RbCuAlN2 (P-4m2), +1% equibiaxial strain in (001) by r²SCAN -> net magnetic moment μ 0.19 μB per atom
PrLuAgZn (P4mm), at the lattice parameters of PrScAgZn by r²SCAN (remark: doubtful) -> net magnetic moment μ 0.67 μB per atom
FeNi3B4 (Pm), +5.4% shear strain between [010] and [001] by GGA-PBE -> net magnetic moment μ 0.08 μB per atom
CoFeF5 (P2_1/c) by PBE+U -> net magnetic moment μ 0.00 μB per atom
VNiSi (F-43m) by GGA-PBE -> net magnetic moment μ 0.29 μB per atom
FePdAgIn (F-43m), at 2 GPa by AM05 -> net magnetic moment μ 0.79 μB per atom
spinel cobalt(II) orthosilicate, at p = 12 GPa by GGA-PBE -> net magnetic moment μ 0.86 μB per atom
CaNdV2O5 (P4/mmm) by GGA-PBEsol (remark: doubtful: the cells may be in different spin or electronic states, so their differences needn't come from the stated change) -> net magnetic moment μ 0.38 μB per atom